r2SCAN gives an O vacancy holding one H in amorphous InGaZnO4 of low density (5.53 g/cm³) (charge 0, with H bonded to Ga at 1.60 Å, Zn at 1.87 Å, In at 2.44 Å, and 2.63 Å from the nearest O) (remark: a learned potential made the glass) a Q<sub>B</sub>(H) of -0.46 e.